## triclinic Ba2B10O17 [P-1]
DFT (r2SCAN) results
ΔE(VB1–VB2): 0.01 eV

## Ag6BiCl12 [R-3]
hybrid DFT (HSE06) results
maximum magnitude of the atomic-sphere moment μ(Ag): 0.22 μ_B
maximum magnitude of the atomic-sphere moment μ(Cl): 0.20 μ_B